Simulation summary

ZrCu$_2$Ga$_3$ (space group Cmmm) / r2SCAN / Cu quadrupolar coupling magnitude 13.0 MHz / highest ν$_{NQR}$(Cu) 6.50 MHz
CaCu2F6 (space group C2/m) / HSE06 / calculated direct band gap 5.03 eV
Zr$_2$CuAu (space group P4mm) / r2SCAN / Zr-4d N(E$_F$) per eV per Zr atom 0.69 / Cu-3d N(E$_F$) per eV per Cu atom 0.051 / Au-5d N(E$_F$) per eV per Au atom 0.052
LaIrAs (space group P6$_3$/mmc) / r2SCAN / mean Bader effective charge Q$_B$ of La 1.64 e / mean Bader effective charge Q$_B$ of Ir -1.07 e / mean Bader effective charge Q$_B$ of As -0.58 e